Calculated properties

| crystal | space group | system | functional | remark | result |
|---|---|---|---|---|---|
| bare Cu(111) | - | surface Cu atom (bonded to 9 Cu, and to P of the adsorbate; 0.1 Å above the adsorbate-free surface's top heavy atom) beside intact adsorbed PH3, coverage 1.14 per nm² | r²SCAN+rVV10 | - | shortest Cu–Cu bond length 2.54 angstrom; length of the longest copper–copper bond 2.56 angstrom; Cu–P(ads) bond length 2.22 angstrom |
| NH2NH* dissociation to NH2N* and H* on the Mo/N termination of β-Mo2N(001) | - | - | RPBE//rev-vdW-DF2 | - | activation energy (E_a) relative to the adsorbed reactant state 1.34 eV |
| wurtzite Al0.67Sc0.33N with Si on 6.25% of the cation sites and compensating vacancies on 2.08% of the cation sites | - | stress-free, one quasi-random Al28Sc16Si3N48 cell, lowest unconstrained path found for polarization reversal in 48 formula units | r²SCAN+rVV10 | not checked against measurements | activation barrier for ferroelectric switching 64.5 meV per formula unit |
| gaseous AsMe3 | - | - | PBE0-D3(BJ) | - | permanent dipole moment 0.94 D; energy of the highest-lying occupied molecular orbital -6.54 eV; theoretical HOMO/LUMO gap, ΔE_H-L 6.38 eV; zero-point correction 290.5 kJ mol⁻¹; S°(298 K) 335 J/(mol K); harmonic wavenumber of the strongest infrared band 903 cm^-1 |
| amorphous phase of SiO2 | - | one CO molecule | transition-state theory on rev-vdW-DF2 on r²SCAN+rVV10 geometries | not checked against measurements; a learned potential made the glass; uncertain by an order of magnitude or more; a real film may be far more permeable | median log10 gas permeability over 5 cells (mol·m⁻¹·s⁻¹·Pa⁻¹, dilute limit, 25 °C) -30.5; median log10 gas permeability over 5 cells (mol·m⁻¹·s⁻¹·Pa⁻¹, dilute limit, 200 °C) -25.0; median log10 gas permeability over 5 cells (mol·m⁻¹·s⁻¹·Pa⁻¹, dilute limit, 400 °C) -22.1; median log10 gas permeability over 5 cells (mol·m⁻¹·s⁻¹·Pa⁻¹, dilute limit, 900 °C) -19.1 |
| single Sb atom on suspended h-BN monolayer with a tetravacancy centred on one N whose 6 edge atoms are substituted by O | - | - | rev-vdW-DF2 on r²SCAN+rVV10 geometries | the same calculation in r2SCAN+rVV10 missed its lab check | binding energy at the global-minimum site with respect to the free atom, positive if bound 0.21 eV; transition-state energy for penetration relative to the free atom 1.97 eV; ΔE_min (ref. adatom on pristine sheet) -0.04 eV; energy change from an adatom on the pristine sheet to the transition state for crossing the sheet 2.14 eV |
| SiF2/RuSi(110) (CsCl-type, Ru/Si-terminated) | - | - | optB88-vdW//rev-vdW-DF2 | the same calculation in rev-vdW-DF2 missed its lab check | adsorption energy, with more negative values meaning stronger binding -2.26 eV; formation energy E_f with respect to gaseous HF, SiH4 and H2 -3.46 eV |
| hexagonal lanthanum oxide | - | cadmium at the lanthanum position (Cd_La) | G0W0 from r²SCAN + r²SCAN relaxation energies | r2SCAN misplaces the host's 4f levels; the host's gap may be too narrow; the carriers probably lie mostly on the host's atoms; not converged with the cell's size; not checked against measurements | (-3/-1) level relative to the valence band maximum 4.41 eV |
| amorphous Ga2O3 | - | Ga atom (bonded to 6 O at 1.91 to 2.10 Å), defect-free, quenched sample 1 | r²SCAN with semicore states | such values missed their lab check; a learned potential made the glass | nuclear quadrupole coupling constant C_Q of ⁷¹Ga 8.0 MHz |
| a-HfO2 with 6.7 F/nm² | - | reaction BuSH → SBu* + H* (by S-H scission; BuSH = butanethiol), 1.19 nm² cell | r²SCAN+rVV10 | this method missed its lab check on barriers; one patch of a glass that a learned potential made; the slab has a lower form | apparent activation energy relative to the separated reactants -0.56 eV |
| amorphous multicomponent oxide with In, Ga and Zn cations in a mole ratio of 1:2:1 | - | O atom (bonded to 1 In and 2 Ga; to 1 In and 3 Ga without the defect; 2.55 Å from the defect) at interstitial H (charge -1; as H on metal; nearest metals Zn at 1.6 Å, Ga at 1.8 Å, In at 3.1 Å, Ga at 3.2 Å and Ga at 3.2 Å) | r2SCAN | not checked against measurements; a learned potential made the glass; usually not the lowest form at this charge; without the cell's charged background, about 0.2 eV higher per unit of positive charge; with the core hole its sign may differ | initial-state O 1s core-level shift (CLS) from the mean O binding energy in the defect-free film -0.14 eV; O 1s binding energy shift without final-state effects, relative to the same atom in the absence of the defect -0.09 eV |
| amorphous multicomponent oxide with In, Ga and Zn cations in a mole ratio of 2:1:3 | - | H atom (neighbours In at 1.75 Å (which has 4 O); nearest O at 2.44 and 2.63 Å) at interstitial H (charge -1; as H on metal; nearest metals In at 1.8 Å, In at 2.5 Å, In at 2.9 Å, In at 3.2 Å and Zn at 3.3 Å) | LAK on r²SCAN geometries | such values missed their lab check, which had only other elements; a learned potential made the glass; usually not the lowest form at this charge | C_Q (e²qQ/h) of ²H 0.059 MHz; quadrupolar asymmetry parameter η_Q 0.04 |
| TiN(100) (clean surface) | - | surface Ti atom (bonded to 5 N, and to O of the adsorbate; 0.1 Å below the adsorbate-free surface's top heavy atom; one of 2 alike) beside intact adsorbed MeSO3H, coverage 0.86 per nm² | r²SCAN ΔSCF on r²SCAN+rVV10 geometries | its lab check passed, but had no case like this; its calibration, in a metal, may not carry over; at best metastable, as a reacted form is lower | Fermi-referenced Ti 2p3/2 XPS binding energy calibrated to a single measured peak 454.79 eV |
| rock salt Al0.83Sc0.17N with compensating vacancies on 4.17% of the cation sites and compensating vacancies on 4.17% of the N sites | - | stress-free, one quasi-random Al38Sc8N46 cell | r²SCAN+rVV10 | this method missed its lab check | total energy difference with respect to the wurtzite phase 112.0 meV per formula unit |
| wurtzite GaN containing 50 at.% yttrium relative to total cations | - | stress-free, one quasi-random Ga24Y24N48 cell | r²SCAN+rVV10 | - | mean in-plane Born effective charge of Ga (plane normal to c) 2.72 e; mean Z*_∥(Ga), parallel to c 2.78 e; mean in-plane Born effective charge of Y (plane normal to c) 3.17 e; mean Z*_∥(Y), parallel to c 3.49 e; mean in-plane Born effective charge of N (plane normal to c) -2.94 e; mean Z*_∥(N), parallel to c -3.14 e |
| TaRhP | Pnma | r2SCAN structure, axes b < a < c | r²SCAN + spin-orbit coupling + Boltzmann transport with a constant mean free path | the same calculation in r2SCAN missed its lab check | low-field ordinary Hall constant at 295 K for a field applied along the a direction (positive if hole-like) 0.312 ×10⁻¹⁰ m³/C; ordinary Hall coefficient R_0 at 295 K in a weak field parallel to b (negative for electron-like carriers) -6.24 ×10⁻¹⁰ m³/C; normal Hall coefficient at 295 K in a weak magnetic field parallel to c (negative for n-type conduction) -3.99 ×10⁻¹⁰ m³/C; orientation-averaged normal Hall coefficient at 295 K (low field, negative for n-type conduction) -3.31 ×10⁻¹⁰ m³/C |